hexagonal gallium(III) nitride, native N interstitial (N_i), charge -1, Cs symmetry, local vibrational mode: the 2nd highest of 5, mostly of atoms other than the defect's N by DFT (r2SCAN) => harmonic wavenumber 916 cm-1, harmonic LVM frequency (¹⁵N instead of ¹⁴N on one atom 1.45 Å away from the defect nitrogen) 889 cm-1
3C-silicon carbide (space group F-43m, no. 216), O–vacancy complex (O_C–V_C), 3C polytype, charge +1, spin 1/2, about Cs symmetry, nucleus: Si with 3 C at 1.87 to 1.91 Å and 1 Si at 2.63 Å, with the most spin, mean of 2 alike by DD-PBE0 on HSE06 geometries => atomic spin population (Voronoi partitioning) 0.218 electrons
out-diffusion of oxygen at the (100) face of copper, oxygen at 1.7 atoms/nm², resurfacing from the most favorable site at most 2.15 Å deep to the most favorable surface site by rev-vdW-DF2 => ZPE-uncorrected overall barrier 0.03 eV, zero-point energy correction to the barrier -0.02 eV, frequency prefactor evaluated at 300 °C 6.5e+12 s⁻¹
5-layer stack of BN in Ab Bc Ab Ba Ab stacking, atomic planes listed from the bottom, A/B/C for anions and a/b/c for cations by rev-vdW-DF2 (remark: not checked against measurements) => lattice parameter fixed to that of the isolated monolayer 2.509 angstrom, interlayer binding energy per van der Waals gap 21.25 meV/Å^2, electrostatic potential of the top vacuum region relative to the bottom one -4.5 mV, 2D sheet polarization normal to the plane (positive toward the top) -0.040 pC/m
ordered Ge0.25Si0.75 (space group P-4m2, no. 115), interstitial Li (Li_i), ordered alloy, chemical potentials referenced to the elemental phases by rev-vdW-DF2 with HSE06 band edges (remark: a lower state may be missing; not checked against measurements) => defect formation energy with EF halfway between the VBM and CBM -0.07 eV, stable charge state q at midgap EF 1 e
IGZO (InGaZnO4) (space group P2/m, no. 10), Ga–vacancy complex (Ga_Zn–V_O), ordered-cation cell, O site, neighbours 3 In + 1 Zn, d_avg = 2.12 Å, M = 1 μB (q = +2), M = 0 μB (q = +1), metastable at q = +1 by DFT (r2SCAN) (remark: one charge is never the lowest (negative U); the pair isn't bound at some charges; one vibration describes it poorly; such values missed their lab check) => electron–phonon coupling strength (Huang–Rhys factor) in charge state +2, from the geometry of charge state +1 42, accepting-mode phonon energy ħΩ for charge state +2, along the +2/+1 configuration coordinate 28 meV, accepting-mode phonon energy ħΩ for charge state +1, along the +2/+1 configuration coordinate 22 meV
α-quartz silicon dioxide (space group P3_221, no. 154), substitutional Fe impurity at the Si site (Fe_Si), spin state with total moment 4 μB for defect charge 0 and 5 μB for defect charge -1, metastable form of the defect at charge -1 by DD-r²SCAN (remark: such values missed their lab check) => spectral width of the emission at T = 0 K (e⁻ capture, initial q = 0) 0.68 eV
gas-phase fragmentation of SiH2(SH)⁺ to H⁺ and neutral SiH(SH) by ωB97M-V//ωB97X-D3(BJ) (remark: not checked against measurements) => dissociation energy D_0 8.41 eV
polar orthorhombic (Pca21) HfO2, (001) thin film, 0% epitaxial strain, lowest unconstrained path found for ferroelectric switching of 32 f.u. by DFT (r2SCAN) (remark: not checked against measurements) => polarisation switching barrier 38.5 meV per formula unit
pristine Mo(110), reaction Ru(tmm)(CO)3 → C7H5O3Ru* + H* (by C-H scission; Ru(tmm)(CO)3 = tricarbonyl(trimethylenemethane)ruthenium) at a full inhibitor layer of acetic acid (bound by AcOH → C2H3O* + O* + ½ H2; 3.9 per nm²), 10 Pa gas pressure, 1.54 nm² cell by transition-state theory on optB88-vdW//r²SCAN+rVV10 (remark: not checked against measurements; an unconfirmed saddle; assumes that the H is carried off; the inhibitors move aside, over an unknown barrier; with estimated vibrations) => log₁₀ of the net reaction rate per surface site (s⁻¹) at 150 °C, side reactions ignored -3.1, log₁₀ of the net reaction rate per surface site (s⁻¹) at 250 °C, side reactions ignored -3.1, log₁₀ of the net reaction rate per surface site (s⁻¹) at 350 °C, side reactions ignored -3.0
perovskite SrTiO3 with 1 Ba for Sr in 4 formula units, (001) film clamped to the lattice of SrMoO3, space group Pm, pseudocubic axes a ≤ b, single domain at 0 K and fixed strain by DFT (LDA) (remark: the same calculation in r2SCAN+rVV10 missed its lab check; for one orientation of the dopants; the cell is polar, so this may be a frozen ferroelectric's response; omits the quantum motion that keeps real SrTiO3 non-polar) => ΔD/(ε0 ΔE) normal to the film between E = ±1 MV/cm 141, field-induced polarization perpendicular to the film at 1 MV/cm 12.39 μC cm⁻², dielectric energy storage density under a field of 1 MV/cm perpendicular to the film 5.63 J/cm³
wurtzite ZnO (space group P63mc), Cu on Zn's site by DD-RSH-CAM (remark: this method missed its lab check) => maximum stable charge state 1 e, lowest charge state that is stable 0.00 e